Within PBEsol, ScMnPt2 [No. 123] is found to have a highest spin polarisation of the phonon-limited conductivity along any direction of 0.00 %, a magnitude of the mean phonon-limited current spin polarization of 0.00 % and a ρph(300 K) along the most conductive axis of 6.22 micro-ohm cm.